Q: What does DFT (LDA) give for AgAuTl2Te8 in No. 2?
A: The density of states N(E) averaged over approximately EF ± 0.4 eV is 0.526 states/eV per atom.

Q: What does SOGGA give for Ba3SrFe2Se9 in No. 156 (remark: not the ground state)?
A: The density of states N(E) averaged over approximately EF ± 0.4 eV is 0.771 states/eV per atom and the maximum site-projected spin moment is 2.946 Bohr magnetons.

Task: estimate the DFT-r2SCAN result for GeCu3O4 in No. 7 (keeping the SnCu3O4 lattice).
Answer: density of states N(E) averaged over approximately EF ± 0.4 eV 0.338 states/eV per atom, spin polarization ratio near the Fermi energy -65.39 % and maximum site-projected spin moment 0.325 Bohr magnetons

Task: estimate the DFT-PBEsol result for Fe2Co2Al3Si in No. 123 (P4/mmm-type order, 17% pairs of dissimilar atoms).
Answer: density of states N(E) averaged over approximately EF ± 0.4 eV 0.772 states/eV per atom, spin polarization ratio near the Fermi energy -30.43 %, maximum site-projected spin moment 0.463 Bohr magnetons and total energy minus that of the P4/mmm configuration in which 8% of pairs are unlike 32.21 meV atom⁻¹

Task: estimate the HISS result for Cd4Ag4Bi3Sb in No. 107.
Answer: density of states N(E) averaged over approximately EF ± 0.4 eV 0.267 states/eV per atom

Q: What does DFT-HSE06 give for Ni5AgCu4Sn2 in No. 8?
A: The density of states N(E) averaged over approximately EF ± 0.4 eV is 0.341 states/eV per atom.

Q: What does DFT-r2SCAN give for Zr10CrW in No. 2 ((001)-plane biaxial strain: -1.6%)?
A: The density of states N(E) averaged over approximately EF ± 0.4 eV is 1.274 states/eV per atom, the E_strained − E_unstrained is 5.694 meV atom⁻¹ and the ⟨σ∥⟩ (tension positive) is -2.729 GPa.

Q: What does r2SCAN+SOC give for Hf4Zn2Sn5 in No. 10?
A: The density of states N(E) averaged over approximately EF ± 0.4 eV is 0.521 states/eV per atom.

Q: What does DFT-r2SCAN give for Hf3PbC2 in No. 194?
A: The density of states N(E) averaged over approximately EF ± 0.4 eV is 0.251 states/eV per atom.

Task: estimate the r2SCAN+rVV10 result for ordered Hf0.2Ti0.8SeTe in No. 156.
Answer: density of states N(E) averaged over approximately EF ± 0.4 eV 0.419 states/eV per atom

Q: What does GFN1-xTB (tight binding) give for Si5C in No. 10 ((001)-plane biaxial strain: -2.25%)?
A: The density of states N(E) averaged over approximately EF ± 0.4 eV is 0.173 states/eV per atom, the E_strained − E_unstrained is 12.48 meV atom⁻¹ and the ⟨σ∥⟩ (tension positive) is -4.998 GPa.

Task: estimate the DFT (LDA) result for CuBr2 in No. 205.
Answer: density of states N(E) averaged over approximately EF ± 0.4 eV 1.014 states/eV per atom